First-principles data

Crystal; Case; Method; Remark; min. d(H···Cl), H-bond with surface O-H as the donor [Å]; Largest change in Si-Cl bond length on adsorption [Å]
SiMe3Cl adsorbed on dried amorphous SiO2, with strained, exposed Si and 1.4 free OH per nm²; coverage 0.69 per nm², intact; r²SCAN+rVV10; "one small patch, and a learned potential made the glass; the surface is metastable, as it has a lower form"; 2.21; 0.036